Computed values

Q: What does rVV10 give for C₆H₄BrNO₂ (space group No. 2) (at 1.5 GPa)?
A: The calculated smallest valence-to-conduction band gap at the same k-point is 2.898 eV.

Q: What does DD-r²SCANH give for chalcopyrite CuBSe2 (space group I-42d)?
A: The calculated smallest valence-to-conduction band gap at the same k-point is 2.404 eV and the median energy of optical transitions is 5.874 eV.